DFT results

Ge6AsNO8F6 (R3)
functional: HSEsol
calculated band gap E$_g$: 3.49 eV

Ca$_3$Ag$_2$Ge$_4$ (C2/m, #12)
functional: DFT-HSE06
calculated band gap E$_g$: 0.00 eV

CsPbSe$_3$ (P-1, #2)
functional: DFT-HSE06
calculated band gap E$_g$: 1.46 eV

NbCuAl (I4mm, #107)
functional: DFT-HSE06
calculated band gap E$_g$: 0.00 eV

RhSb$_3$S$_8$ (R-3m, #166), nanosheet, 1 layer
functional: HSE06+D3(BJ)
calculated band gap E$_g$: 0.00 eV

BaLaNO (100) (Pca2$_1$, #29), 11.1 Å film
functional: DFT-r2SCAN
calculated band gap E$_g$: 1.03 eV

hollandite-type MnO$_2$ (110), 6.9 Å film
functional: HISS
remark: not the ground state
calculated band gap E$_g$: 2.29 eV
experimental value: bulk MnO2 (α, I4/m): band gap = 1.3 eV

TaCuZn$_2$, (110) slab, about 8 Å thick, with Au for the outermost Cu
functional: DFT-HSE06
calculated band gap E$_g$: 0.00 eV

MoRuRhCo (Pmm2, #25)
functional: DFT (LDA)
calculated band gap E$_g$: 0.00 eV

Zr$_2$Pt$_2$SiGe (Pmn2$_1$, #31)
functional: rSCAN
calculated band gap E$_g$: 0.00 eV

Hf2VSnS8 (P2/m), sheet, 2 layers
functional: HSE06+D3(BJ)
calculated band gap E$_g$: 0.86 eV

Zr$_2$PdZn$_2$ (P4/mbm, #127)
functional: DFT-HSE06
calculated band gap E$_g$: 0.00 eV

Ga$_5$AlN$_2$As$_4$ (Cm, #8)
functional: DFT-PBEsol
calculated band gap E$_g$: 0.00 eV

CaYRh$_4$Sn$_2$ (11-20) (P-6m2, #187), 4.4 Å film
functional: DFT-HSE06
calculated band gap E$_g$: 0.00 eV

In$_2$Al$_3$As$_4$Bi (I-4m2, #119)
functional: DFT-PBEsol
calculated band gap E$_g$: 0.20 eV

BaCuSb (P6$_3$/mmc, #194)
functional: N12-SX
remark: doubtful: so small a gap may close between the k-points
calculated band gap E$_g$: 0.09 eV